Calculated properties

With r2SCAN+U, we obtain for FeZrSbO6 in P312 a G-modulus of 104 GPa and a Young's modulus (Y) of 266 GPa. With r2SCAN+rVV10, we obtain for the bismuth indium telluride Bi3InTe6 in Cm a G-modulus of 15 GPa and a Young's modulus (Y) of 39 GPa. Calculations on the tantalum niobium gold carbide Ta2Nb2AuC3 in P63/mmc with DFT-r2SCAN yield a G-modulus of 94 GPa and a Young's modulus (Y) of 251 GPa. Calculations on the cadmium zinc oxide CdZn4O5 in Cmc21 with DFT-r2SCAN yield a G-modulus of 35 GPa and a Young's modulus (Y) of 98 GPa. With DFT-r2SCAN, we obtain for Er2O2Te in I4/mmm a G-modulus of 46 GPa and a Young's modulus (Y) of 117 GPa. Calculations on Na4ZnTeO6 in C2 with DFT-r2SCAN yield a G-modulus of 54 GPa and a Young's modulus (Y) of 136 GPa. With DFT-r2SCAN, we obtain for HfPdCu in I4mm a G-modulus of 63 GPa and a Young's modulus (Y) of 169 GPa. Calculations on Ba2SiTe4 in P21/m with DFT-r2SCAN yield a G-modulus of 11 GPa and a Young's modulus (Y) of 28 GPa. With r2SCAN+rVV10, we obtain for zinc-blende GeSi a G-modulus of 64 GPa and a Young's modulus (Y) of 154 GPa. Calculations on the lead yttrium telluride PbY2Te4 in P2/m with r2SCAN+rVV10 yield a G-modulus of 24 GPa and a Young's modulus (Y) of 59 GPa. Calculations on the Au-Pb compound AuPb3 in I-42m with DFT-PBEsol yield a G-modulus of 13 GPa and a Young's modulus (Y) of 37 GPa. Calculations on K2TiHF7 in P21/m with r2SCAN+U+rVV10 yield a G-modulus of 12 GPa and a Young's modulus (Y) of 31 GPa. Calculations on silver thiophosphate in Pmn21 with r2SCAN+rVV10 yield a G-modulus of 14 GPa and a Young's modulus (Y) of 40 GPa. With DFT-PBEsol, we obtain for the dysprosium magnesium titanium oxide Dy2MgTiO6 in P21/c a G-modulus of 94 GPa and a Young's modulus (Y) of 240 GPa. Calculations on CuIn3P2Te2 in P-4m2 with DFT-r2SCAN yield a G-modulus of 27 GPa and a Young's modulus (Y) of 70 GPa. With DFT-r2SCAN, we obtain for Ag2HgGeS4 in Pc a G-modulus of 15 GPa and a Young's modulus (Y) of 41 GPa.